DFT results

diamond cubic silicon in No. 227, Sb–C defect pair (Sb<sub>Si</sub>–C<sub>i</sub>), charge +2, spin 1/2, about Cs symmetry, nucleus: Si with 1 C at 1.77 Å and 2 Si at 2.29 Å, 1.77 Å from the atom with the most spin by HSE (remark: the isotropic part lacks core polarization) → isotropic hyperfine interaction with the ²⁹Si nucleus 38.2 MHz, anisotropic part b of the silicon-29 hyperfine interaction (where A∥ = a + 2b) 0.22 MHz